First-principles data

We ran r2SCAN on r2SCAN+rVV10 geometries on an N atom (bonded to H, C and Si, and to Si of the surface; donating an H bond to N; N-C 1.51 Å, N-Si 2.17 Å, N-surface Si 1.74 Å) of intact adsorbed SiH2(NHtBu)2 on bare β-Si₃N₄ (0001) surface (coverage 0.67 × 10¹⁴ cm⁻²) (remark: the surface is metastable, as it has a lower form; partly dissociated, with a bond stretched by over 18%; at best metastable, as a reacted form is lower) and found that its Bader charge on N in the ground state is -1.69 e, its Bader charge of N with the core hole (hole charge included) is -1.45 e and its Bader electrons gained by the adsorbate upon core-hole creation (overestimates the charge transfer) is 0.24.

When a single Zr adatom on the Re(0001) surface is calculated with PBEsol (remark: the same calculation in r2SCAN+rVV10 missed its lab check on metal adatoms), the adsorption energy referenced to the isolated gas-phase atom (negative if bound) is -7.145 eV.

When an O atom (bonded to 3 Al at 1.82 to 1.88 Å and 1 Zn at 2.23 Å; 4.6 Å from the defect's centre; 0.2 Å into the amorphous Al2O3 from the interface) at an O vacancy (charge +2; 2.2 Å into the amorphous InGaZn4O7 from the interface) in a stack of amorphous Al₂O₃/amorphous InGaZn₄O₇ heterostructure is calculated with HSE06 ΔSCF (remark: atoms' shifts narrowly missed their lab check; one small model of the interface), the E_B − ⟨E_B⟩ for O 1s (average taken inside the amorphous Al₂O₃ without the defect) is 1.89 eV.

We ran r²SCAN on a Zn atom (bonded to 4 O; 3.63 Å from the defect) at interstitial H (charge -1; as H on metal; nearest metals Ga at 1.7 Å, Zn at 1.7 Å, Ga at 2.5 Å, In at 3.5 Å and In at 3.6 Å) in a-InGaZnO (In:Ga:Zn = 2:3:1) (remark: such values missed their lab check; a learned potential made the glass; usually not the lowest form at this charge; includes a lasting rearrangement of the glass) and found that its QCC C_Q for Zn-67 is -21.0 MHz and its η_Q is 0.42.